{"formula": "Mg-Ag-Cu compound Mg2Ag5Cu", "sg": "Pbam, #55", "case": "neutral V_Mg center, 32-atom cell, chemical potentials of the pure elements", "xc": "PET-MAD-S 1.6 (machine-learned potential)", "defect formation energy [eV]": 1.39}
{"formula": "Y-Au-In compound YAu2In", "case": "(110)-oriented film, ≈7 Å thick, Au → Hg substitution at the outermost Au sites", "xc": "HISS", "calculated band gap [eV]": 0.00}
{"formula": "Ba-Zn-Ga compound BaZn3Ga", "sg": "I4mm, #107", "case": "neutral V_Ba center, 25 atoms per supercell", "xc": "r²SCAN", "density of states within about 0.4 eV of the Fermi level [states/eV per atom]": 0.491}
{"formula": "tantalum vanadium oxide TaVO5", "sg": "P4/n, #85", "case": "(1 0 0) facet, t_film = 10.2 Å", "xc": "MS1", "remark": "doubtful: the cell's symmetry or starting geometry may have kept it from a lower structure", "ionization energy [eV]": 7.34}
{"formula": "ordered PtS0.5Se1.5", "case": "atomically thin sheet", "xc": "HISS+SOC", "ionization energy [eV]": 6.41}
{"formula": "La2PtN2", "sg": "I4/mmm", "xc": "r²SCAN+rVV10+SOC", "energy of formation [eV/atom]": -1.47}
{"formula": "ordered Ta0.75Nb0.25W", "sg": "Pmmm, #47", "xc": "r²SCAN+SOC", "energy of formation [eV/atom]": -0.07}
{"formula": "Sr2PrSbO6", "sg": "P21/c", "xc": "HSE", "remark": "doubtful", "calculated widest gap near the Fermi level [eV]": 4.171}
{"formula": "Rh-Cu-Zn compound Rh3CuZn2", "case": "(010)-oriented film, ~13 Å thick ({110} of the parent cubic lattice), outermost Cu replaced by Ag", "xc": "HSE", "calculated band gap [eV]": 0.00}
{"formula": "hP16-WB3", "case": "neutral N_i center, B-rich limit, 48-atom supercell", "xc": "OFR2", "remark": "doubtful: it includes the strain energy of another functional's geometry", "defect formation energy [eV]": 4.03}
{"formula": "NbRu5NiAl5", "sg": "I-4m2", "case": "neutral Al vacancy (site 2 of 3), 24-atom cell, from the pure elements", "xc": "MS0", "remark": "doubtful: it includes the strain energy of another functional's geometry", "defect formation energy [eV]": 4.50}
{"formula": "YSeF", "sg": "P63/mmc, #194", "case": "(10-10) facet, t_film = 3.5 Å", "xc": "HISS+SOC", "calculated smallest direct gap [eV]": 3.400}